Computed values

When β-Ga2O3 (C2/m) containing F_O defects at 9.5×10²⁰ cm⁻³ (1.67% of all O sites) (charge-neutral periodic doping, site bonded to 3 gallium atoms (1 tetrahedral), cell fixed to the undoped r2SCAN lattice, dopant site symmetry m, no spin-orbit interaction) is calculated with HSE06 on r²SCAN geometries (remark: not checked against measurements; another form is close in energy, and other methods may prefer it), the EF relative to the CB edge is 1.062 eV.

When [Ga(H2O)6]³⁺(aq) + C2H2O2S²⁻(aq) ⇌ [Ga(C2H2O2S)(H2O)4]⁺(aq) + 2 H2O (ligand, in any protonation state: thioglycolate) is calculated with ωB97M-V/SMD//B3LYP-D4 with no outer waters (remark: this method missed its lab check; the method's mean absolute error on like measurements is 8.1 log units), the common logarithm of the equilibrium binding constant at 25 °C is 36.1 and the standard free energy of reaction (ΔG°_r, 25 °C) is -205.9 kJ/mol.

We ran rev-vdW-DF2 on r²SCAN+rVV10 geometries on one HF molecule in amorphous SiCN:H dielectric whose H atomic fraction is 21% (represented by Si46N32C26H28) (at the bottleneck of one simulation cell, centered 1.75 Å from the nearest atom of the unperturbed glass, shortest guest–host contact F···H 1.82 Å) (remark: not checked against measurements; the glass is a bond-switching model; for the intact gas, which may also react with the glass; the gas reacts beyond the saddle; one of the path's saddles is unconfirmed, so the barrier may be too low) and found that its activation energy of permeability (peak of the lowest-barrier path across the glass, gas-phase reference) is 0.50 eV and its migration energy Em (deepest site to the peak of the lowest-barrier path across the glass) is 1.23 eV.

When phosphorus-doped SiGe (F-43m) with a dopant concentration of 8.7×10²⁰ atoms/cm³ (3.7% of the silicon replaced) (ordered alloy, periodically repeated neutral dopants, lattice constants fixed at the undoped r2SCAN values, no SOC) is calculated with LAK on r²SCAN geometries (remark: not checked against measurements), the number of delocalised electrons contributed per dopant is 1.